Computed values

Q: What does CCSD(T)//PBE0-D3(BJ) give for the gas-phase reaction [Ge(NMe2)2]2 → 2 Ge(NMe2)2 (remark: not checked against measurements)?
A: The dissociation enthalpy ΔH at 298 K is 88.6 kJ mol⁻¹.

Q: What does r2SCAN-D4//PBE0-D3(BJ) give for the gas-phase reaction [InMe2(NEtMe)]2 → 2 InMe2(NEtMe) (remark: not checked against measurements)?
A: The dissociation enthalpy ΔH at 298 K is 200.0 kJ mol⁻¹.